{"compound": "α-cristobalite SiO2(101) surface with a single-silanol density of 4.9 nm⁻²", "system": "reaction O-H* + SbCl3 → O-SbCl2* + HCl (first ligand exchange), 1.63 nm² cell", "method": "ωB97M-V//r²SCAN+rVV10", "remark": "r2SCAN+rVV10 missed its lab check on barriers", "energy barrier measured from the adsorbed state [eV]": 0.63, "ETS − E(separated reactants) [eV]": -0.05, "ΔE‡_rev (referenced to an intermediate) [eV]": 0.17, "max(Ej − Ei) over all states i and later states j of the reaction path, including the desorbed state [eV]": 0.81}